Calculated properties

ωB97M-V//r2SCAN+rVV10 run on Si(111), with one H on each top Si atom, etch step (*Si)GeHF2 + H2O(g) → *SiH + GeHF2(OH)(g) (H2O breaking the last Ge-Si back bond), 1.15 nm² cell (remark: not checked against measurements) finished: reactant adsorption energy before reaction (negative means binding) = -0.29 eV, reaction energy ΔE = E(separated products) − E(separated reactants) = 0.13 eV, reaction energy from the separated reactants to the adsorbed products, before desorption = -0.09 eV, desorption energy (E_des) of the gas-phase product = 0.22 eV
rev-vdW-DF2//r2SCAN+rVV10 run on hydroxylated (101) surface of α-cristobalite SiO2 with 4.9 single silanol groups nm⁻², etch step (*O)3SiF + FNO(g) → (*O)2SiF2 + *ONO (FNO breaking the Si-O back bond), lateral cell area of 1.63 nm² (remark: not checked against measurements) finished: reactant adsorption energy before reaction (negative means binding) = -0.45 eV, reaction energy referenced to the separated reactants = 0.39 eV